crystal, case, method, remark, result
surface reaction SiHCH2CHCH2_ads → CH2CHCH2_ads + SiH_ads at the Co/Si-terminated (110) surface of CoSi2, -, optB88-vdW//rev-vdW-DF2, the same calculation in rev-vdW-DF2 missed its lab check; the surface itself rearranges, energy barrier for the surface reaction from the adsorbed initial state 1.20 eV
reaction Rh(MeCp)* → Rh(cyclo[C(CH2)CHCHCHCH])* + H* on Rh(100), -, rev-vdW-DF2, "this method missed its lab check; a ligand is bound by another atom than usual; an adsorbate's ring lies on the surface, and has nearly left its metal; the barrier may be too low, as DFT didn't follow the whole path", energy barrier for the surface reaction from the adsorbed initial state 0.47 eV
HfCl* -> Hf* + Cl* on Hf/N-terminated HfN (100), -, r2SCAN+rVV10//rev-vdW-DF2, the same calculation in rev-vdW-DF2 missed its lab check, energy barrier for the surface reaction from the adsorbed initial state 0.81 eV
reaction Al(C2H5)2(acac)* → Al(C2H5)(acac)* + C2H5* on Al/Cu-terminated θ-CuAl2(101), acac: acetylacetonate, r2SCAN+rVV10//rev-vdW-DF2, "the same calculation in rev-vdW-DF2 missed its lab check; the saddle has no imaginary mode on a rigid slab; the surface itself rearranges; the barrier may be too low, as DFT didn't follow the whole path; the barrier may be far too high, as the path may not begin at the reactant's lowest pose", energy barrier for the surface reaction from the adsorbed initial state 1.05 eV; transition-state energy referenced to the vapour-phase reactant -0.33 eV
the reaction cyclo[C(CH2C)CHCHCHCH]* → CHCHCHCHCCH2C* on Ir(100), -, rev-vdW-DF2, this method missed its lab check, energy barrier for the surface reaction from the adsorbed initial state 1.09 eV
"*MoO2Cl2 → *MoOCl2 + *O on C2H5*-precovered Mo(110), 3.6 C2H5* nm⁻²", 1.12 nm² cell, rev-vdW-DF2, "this method missed its lab check on clean surfaces' barriers; the layer rearranges into a higher form than its reference, and a lower one may exist; it may split as it lands", energy barrier for the surface reaction from the adsorbed initial state 0.09 eV
the reaction Al(CH3)2Cl* → Al(CH3)2* + Cl* on Al/Ni-terminated NiAl(110) precovered with 1.2 iPr-amd per nm², "1.64 nm² cell, iPr-amd: N,N'-diisopropylacetamidinate", r2SCAN+rVV10//rev-vdW-DF2, the same calculation in rev-vdW-DF2 missed its lab check on clean surfaces' barriers, energy barrier for the surface reaction from the adsorbed initial state 0.36 eV; transition-state energy referenced to the vapour-phase reactant -0.83 eV
reaction Ru(Me-amd)2(CO)2* → Ru(Me-amd)2(CO)* + CO* on Ru(10-15) precovered with 5.9 CH3 per nm², "1.69 nm² cell, Me-amd: N,N'-dimethylacetamidinate", rev-vdW-DF2, "this method missed its lab check on clean surfaces' barriers; the layer rearranges into a higher form than its reference, and a lower one may exist; the saddle has no imaginary mode on a rigid slab; the search may have missed a lower arrangement of the layer", energy barrier for the surface reaction from the adsorbed initial state 0.42 eV
reaction SiI3OCH(CH2N(CH3)2)(CH3)* → SiI2OCH(CH2N(CH3)2)(CH3)* + I* on Ni/Si-terminated NiSi(010) (axes b < a < c), -, rev-vdW-DF2, this method missed its lab check; the surface itself rearranges; it probably has a faster way to split, energy barrier for the surface reaction from the adsorbed initial state 0.19 eV
H2O* → OH* + H* on the Al-terminated Ni2Al3(10-11) surface, -, RPBE//rev-vdW-DF2, -, energy barrier for the surface reaction from the adsorbed initial state 0.30 eV; transition-state energy referenced to the vapour-phase reactant -0.12 eV
reaction CNH2* → NH2* + C* on Al-terminated D023-ZrAl3(110), -, r2SCAN+rVV10//rev-vdW-DF2, the same calculation in rev-vdW-DF2 missed its lab check, energy barrier for the surface reaction from the adsorbed initial state 0.62 eV
SiH3OCH(CH3)2* → SiH2OCH(CH3)2* + H* on the Si/Ti-terminated C54-TiSi2(131) surface (lattice parameters a < b < c), -, r2SCAN+rVV10//rev-vdW-DF2, the same calculation in rev-vdW-DF2 missed its lab check, energy barrier for the surface reaction from the adsorbed initial state 0.01 eV; transition-state energy referenced to the vapour-phase reactant -2.01 eV
reaction Cu(P(CH3)3)(Cp)* → Cu(cyclo[CCHCHCHCH])(P(CH3)3)* + H* on Al/Cu-terminated η2-CuAl(001) (axes b < c < a), -, r2SCAN+rVV10//rev-vdW-DF2, the same calculation in rev-vdW-DF2 missed its lab check, energy barrier for the surface reaction from the adsorbed initial state 1.16 eV; transition-state energy referenced to the vapour-phase reactant -0.88 eV
the reaction Si2Cl6* → SiCl2SiCl3* + Cl* on Si-terminated Mo3Si(110) precovered with 3.0 PF3 per nm², 1.35 nm² cell, r2SCAN+rVV10//rev-vdW-DF2, "the same calculation in rev-vdW-DF2 missed its lab check on clean surfaces' barriers; the layer rearranges into a higher form than its reference, and a lower one may exist", energy barrier for the surface reaction from the adsorbed initial state 0.45 eV
unimolecular surface reaction Me-amd* → CH3NC(CH3)NCH2* + H* on Al/Ru-terminated RuAl(110), "Me-amd: N,N'-dimethylacetamidinate", rev-vdW-DF2, this method missed its lab check, energy barrier for the surface reaction from the adsorbed initial state 0.50 eV
the reaction HCl* → Cl* + H* on Si-terminated NiSi2(111) precovered with 10.4 Si per nm², 1.15 nm² cell, optB88-vdW//rev-vdW-DF2, the same calculation in rev-vdW-DF2 missed its lab check on clean surfaces' barriers, "energy barrier for the surface reaction from the adsorbed initial state 0.06 eV; reverse activation energy relative to the separately adsorbed products 1.72 eV; transition-state energy referenced to the vapour-phase reactant -0.39 eV; transition-state energy relative to that on the clean surface, both referenced to the gas phase -0.41 eV"
cleavage of SiHCl3* into SiHCl2* + Cl* on a tetragonal MoSi2(112) slab terminated by Si and pre-covered by 4.0 N(CH3)2 per nm², 1.24 nm² cell, optB88-vdW//rev-vdW-DF2, "the same calculation in rev-vdW-DF2 missed its lab check on clean surfaces' barriers; the barrier may be too low, as DFT didn't follow the whole path", energy barrier for the surface reaction from the adsorbed initial state 1.02 eV; reverse activation energy relative to the separately adsorbed products 1.49 eV; transition-state energy referenced to the vapour-phase reactant 0.58 eV
elementary step N2H4* + * → NH2NH* + H* on Pt(111), -, r2SCAN+rVV10//rev-vdW-DF2, the same calculation in rev-vdW-DF2 missed its lab check, energy barrier for the surface reaction from the adsorbed initial state 0.74 eV; transition-state energy referenced to the vapour-phase reactant -1.00 eV
"SiCl4* dissociation to SiCl3* + Cl* on the Ru/Si termination of CsCl-type RuSi(110), Cl-precovered at 6.2 nm⁻²", 0.97 nm² cell, optB88-vdW//rev-vdW-DF2, the same calculation in rev-vdW-DF2 missed its lab check on clean surfaces' barriers; the search may have missed a lower arrangement of the layer; DFT didn't follow the whole path, energy barrier for the surface reaction from the adsorbed initial state 1.55 eV; transition-state energy referenced to the vapour-phase reactant 1.09 eV
surface reaction SiI3OCH(CH3)2_ads → CH3CH(CH3)O_ads + SiI3_ads at the Si/Ti-terminated (0001) surface of Ti5Si3, -, r2SCAN+rVV10//rev-vdW-DF2, "the same calculation in rev-vdW-DF2 missed its lab check; run without spin, with rev-vdW-DF2's change with spin added; the program warned about an electronic state; an adsorbate has partly split; it probably has a faster way to split; further bonds break past the saddle", energy barrier for the surface reaction from the adsorbed initial state 0.67 eV
the reaction SiH3N(CH3)2* → SiH2N(CH3)2* + H* on Si-terminated IrSi(011) (axes b < a < c) precovered with 3.8 N(CH3)2 per nm², 1.57 nm² cell, r2SCAN+rVV10//rev-vdW-DF2, "the same calculation in rev-vdW-DF2 missed its lab check on clean surfaces' barriers; the layer rearranges into a higher form than its reference, and a lower one may exist; it may split as it lands", energy barrier for the surface reaction from the adsorbed initial state 0.36 eV